DFT results

crystal & space group & method & remark & energy of formation [eV/atom] \\
\hline
ScPt7 & Fm-3m & LDA & - & -0.54 \\
monoclinic F6 K2 Pb1 Sn1 & Pm, no. 6 & r²SCAN+D3(BJ) & doubtful: it includes the strain energy of another functional's geometry & -2.70 \\
TaAu5 & C2/m & r²SCAN & - & 0.01 \\
BaRhZn2 & R-3m & HSE06 & - & -0.39 \\
orthorhombic Al2 Hf1 Ta1 & Cmmm, no. 65 & SevenNet-0 (machine-learned potential) & doubtful: it relaxed to a cell whose proportions differ from the given one's by over 8% & -0.33 \\
KNaSnPbBr6 & R3 & LAK & doubtful: it includes the strain energy of another functional's geometry & -1.48 \\
monoclinic Ag4 Ga2 Si1 Sn1 Sr2 & C2, no. 5 & HSE06 & - & -0.27 \\
rhombohedral Cd6 Mg1 Se3 Te4 & R3m, no. 160 & SevenNet-l3i5+D3(BJ) (machine-learned potential) & - & -0.51 \\
hexagonal Al2 Ir1 Mg4 Pt1 & P$\bar{6}$m2, no. 187 & rev-vdW-DF2 & - & -0.62 \\
tetragonal Pt1 Ru1 & I4$_{1}$/amd, no. 141 & HSE06 & doubtful: it includes the strain energy of another functional's geometry & 0.04 \\
orthorhombic Cl3 K2 Tl1 & Immm, no. 71 & SCAN & doubtful: it includes the strain energy of another functional's geometry & -1.86 \\
Ti2PdCu & P4/mmm & AM05 & - & -0.26 \\
monoclinic Cs1 In1 Te2 & C2, no. 5 & LDA & doubtful: it includes the strain energy of another functional's geometry & -0.64 \\
orthorhombic B2 Ga1 In1 P4 & Amm2, no. 38 & PET-MAD-S 1.6 (machine-learned potential) & - & -0.13 \\
tetragonal Hf3 Nb1 Ru2 Zn2 & I4mm, no. 107 & PBEsol & - & -0.35 \\
orthorhombic Cu2 Si1 Sr1 Te4 & I222, no. 23 & LDA & doubtful: it includes the strain energy of another functional's geometry & -0.33 \\
tetragonal Cu1 Ni1 P2 Sr1 & I$\bar{4}$m2, no. 119 & rMS-RPBEl & - & -0.59 \\
orthorhombic Pd1 Ru1 Y2 Zn1 & Imm2, no. 44 & PBEsol & - & -0.57 \\
tetragonal Al1 Ba1 Cd1 & I4/mmm, no. 139 & r²SCAN+SOC & - & -0.25 \\
orthorhombic Mn1 Pt2 & Immm, no. 71 & OFR2 & not the ground state & -0.31 \\
ZrTi2ZnIn2 & I4/mmm & r²SCAN & - & -0.28 \\
orthorhombic Cd3 Ni1 O4 & Pmmm, no. 47 & r²SCAN & - & -1.15 \\
triclinic Cl4 S1 W1 & P$\bar{1}$, no. 2 & rev-vdW-DF2 & - & -1.02 \\
Rh5Pt & Cmmm & r²SCAN & - & -0.02 \\
tetragonal Ag1 Pt5 Si1 & P4/mmm, no. 123 & optB88-vdW & - & -0.26 \\
cubic B1 C1 Rh6 Sm2 & Fm$\bar{3}$m, no. 225 & MACE-MPA-0 (machine-learned potential) & - & -0.64 \\
monoclinic ordered PbSe$_{0.75}$Te$_{0.25}$ & C2/m, no. 12 & PBEsol & - & -0.49 \\
monoclinic Bi4 Br2 Cl1 I1 Se4 & Cm, no. 8 & optPBE-vdW & - & -0.69 \\
RhAg2 & I4/mmm & PET-OMat-S (machine-learned potential) & - & 0.21 \\
orthorhombic As1 Bi2 Sc4 Te1 & Cmmm, no. 65 & optB88-vdW & doubtful: it includes the strain energy of another functional's geometry & -1.03 \\
trigonal K3 Nb2 O8 Y1 & P$\bar{3}$m1, no. 164 & MACE-MPA-0 (machine-learned potential) & - & -2.72 \\
tetragonal Ba3 O6 Sc2 & I4/mmm, no. 139 & vdW-DF-C09 & doubtful: it includes the strain energy of another functional's geometry & -3.43 \\